Calculated properties

* Sc8AlGaN10 [No. 166]: LDA (VWN) (remark: doubtful: it includes the strain energy of another functional's geometry) energy relative to the composition-weighted average of Sc4GaN5 and Sc4AlN5 in their R-3m forms 0.680 meV per atom